Simulation summary

We ran r2SCAN on Na substituting for B in boron nitride (BN) [No. 216] (charge state -2) and found that its nearest-neighbor Na–N distance (4 N atoms) is 1.89 Å and its stretching force constant between sodium and each of its 4 nearest nitrogen atoms is 18.4 eV/Å².